Calculated properties

formula  space group  functional  remark  mixing energy relative to TiCl4 and TiBr4 in the C2/c structure [meV per atom]
TiBr2Cl2  C2, No. 5  MACE-MPA-0 (machine-learned potential)  doubtful: it includes the strain energy of another functional's geometry  -3.700